Formula	Space group	System	Theory	Remark	Result
Sc2F3Br3	-	2D slab	LDA	doubtful	E_vac − E_VBM 6.67 eV
Ga4AlAs5 (11-20) surface	R3m	6.1 Å film	optB88-vdW	doubtful: it includes the strain energy of another functional's geometry	E_surf 0.79 J m⁻²